Computed values

- Zr2IrP [P-1], Ti substituting for Zr (next to 3 Ir and 4 P), 1 in 16: optB88-vdW (remark: doubtful: it includes the strain energy of another functional's geometry) substitutional energy 0.57 eV
- Ba2Au [I41/amd], substitutional platinum on the gold site, on 1 of 8 sublattice sites: PET-OMat-S (machine-learned potential) substitutional energy -0.36 eV
- Y2Ir4RhB4 [Fmmm], substitutional palladium on the iridium site (site 1 of 2), on 1 of 12 sublattice sites: BEEF-vdW (remark: doubtful: it includes the strain energy of another functional's geometry) substitutional energy 0.79 eV
- TlCuHfS3 [Cmcm], substitutional phosphorus on the sulfur site (3-fold site), on 1 of 18 sublattice sites: HSE06 (remark: doubtful: it includes the strain energy of another functional's geometry) substitutional energy 2.62 eV
- Ti3C2Si [P63/mmc], Hf substituting for Ti (3-fold site), 1 in 24: r²SCAN+SOC (remark: doubtful: it includes the strain energy of another functional's geometry) substitutional energy 0.22 eV
- Mn2CoGe [F-43m], substitutional palladium on the cobalt site, on 1 of 8 sublattice sites: PBEsol (remark: doubtful) substitutional energy 0.58 eV
- Al5N3O3 [Pmm2], substitutional sulfur on the oxygen site (2-fold site), on 1 of 12 sublattice sites: HSE06 (remark: doubtful: it includes the strain energy of another functional's geometry) substitutional energy 3.33 eV
- Pt [Fm-3m], Sn substituting for Pt, 1 in 27: PET-OMAD-S (machine-learned potential) substitutional energy -1.42 eV
- LaSc3Al8 [Cm], Ti substituting for Sc (next to 12 Al, 3 La and 1 Sc), 1 in 9: r²SCAN+SOC substitutional energy 0.89 eV
- Pd3Se2 [Cmcm], substitutional bromine on the selenium site (8-fold site), on 1 of 12 sublattice sites: rev-vdW-DF2 substitutional energy 0.25 eV
- Ruddlesden-Popper Ba2ZrO4 [I4/mmm], substitutional calcium on the zirconium site, on 1 of 5 sublattice sites: SevenNet-l3i5 (machine-learned potential) substitutional energy 5.71 eV
- Al2BP2As [P3m1], substitutional tin on the aluminum site (site 4 of 4), on 1 of 16 sublattice sites: HSE06 (remark: doubtful) substitutional energy 2.48 eV
- Sr2PdCu4Sb3 [C222], substitutional gallium on the antimony site (4-fold site), on 1 of 9 sublattice sites: PET-OMat-S (machine-learned potential) substitutional energy 0.63 eV
- Au7Al5 [C2/m], substitutional silver on the gold site (next to 4 Al and 9 Au), on 1 of 21 sublattice sites: r2SCAN substitutional energy 0.15 eV
- RbGaPH [P3m1], substitutional cesium on the rubidium site, on 1 of 9 sublattice sites: SCAN+rVV10 (remark: doubtful: it includes the strain energy of another functional's geometry) substitutional energy 0.10 eV
- wurtzite zinc selenide, substitutional molybdenum on the zinc site, on 1 of 18 sublattice sites: MACE-MPA-0 (machine-learned potential) substitutional energy 3.17 eV
- fcc gold, substitutional germanium, on 1 of 27 sublattice sites: r²SCAN+SOC (remark: doubtful: it includes the strain energy of another functional's geometry) substitutional energy 0.47 eV
- Sn5Ge7 [P3], substitutional arsenic on the germanium site (next to 4 Sn), on 1 of 21 sublattice sites: HSE06 substitutional energy 0.06 eV
- Sn3Ge3Si2 [Pm], substitutional thallium on the tin site (next to 2 Ge, 1 Si and 1 Sn), on 1 of 12 sublattice sites: LDA (remark: doubtful: it includes the strain energy of another functional's geometry) substitutional energy 1.06 eV
- HfAuAg [P4/nmm], substitutional gallium on the gold site, on 1 of 8 sublattice sites: r²SCAN+rVV10 substitutional energy 0.67 eV
- KLiSO4 (lithium potassium sulfate) [P63], substitutional nitrogen on the oxygen site (2-fold site), on 1 of 24 sublattice sites: HSE06 (remark: doubtful: it includes the strain energy of another functional's geometry) substitutional energy 5.27 eV
- Ti5Ta3N4 [P4mm], substitutional zirconium on the titanium site (site 1 of 5), on 1 of 20 sublattice sites: PET-OMAD-S (machine-learned potential) substitutional energy 0.45 eV
- RhAu7 [Fm-3m], Ag substituting for Au (next to 12 Au), 1 in 28: r2SCAN substitutional energy -0.33 eV
- hexagonal zirconium monoxide, substitutional magnesium on the zirconium site (6-fold site), on 1 of 18 sublattice sites: HSE06 (remark: doubtful: it includes the strain energy of another functional's geometry) substitutional energy 1.79 eV
- ZnGa3Al12 [P4/mmm], substitutional indium on the aluminum site (site 3 of 5), on 1 of 24 sublattice sites: mBEEF (remark: doubtful: it includes the strain energy of another functional's geometry) substitutional energy 0.58 eV
- Hf4Zr3Ti [Pmn21], substitutional yttrium on the zirconium site (site 1 of 2), on 1 of 12 sublattice sites: PET-MAD-S 1.6 (machine-learned potential) substitutional energy 0.40 eV
- Cr3MnGa2 [P4mm], substitutional tin on the gallium site (next to 6 Cr, 4 Ga and 4 Mn), on 1 of 8 sublattice sites: r²SCAN+rVV10 substitutional energy 1.26 eV
- Ti5MnIr6 [P2/m], substitutional tantalum on the titanium site (next to 8 Ir and 4 Ti), on 1 of 10 sublattice sites: LDA (remark: not the ground state; doubtful: it includes the strain energy of another functional's geometry) substitutional energy 0.78 eV
- NaYSSe [R3m], substitutional phosphorus on the selenium site, on 1 of 7 sublattice sites: r2SCAN substitutional energy 3.23 eV
- Ti2NbMn3 [P4/mmm], substitutional tantalum on the titanium site, on 1 of 8 sublattice sites: PBEsol substitutional energy -0.08 eV
- Rb3FeO3 [C2/m], substitutional cadmium on the iron site, on 1 of 4 sublattice sites: r²SCAN+rVV10 (remark: doubtful: it includes the strain energy of another functional's geometry) substitutional energy 2.38 eV
- cubic hafnium pyrovanadate [Pa-3], substitutional germanium on the oxygen site (next to 2 V), on 1 of 28 sublattice sites: r²SCAN+D3(BJ)-ATM substitutional energy 6.94 eV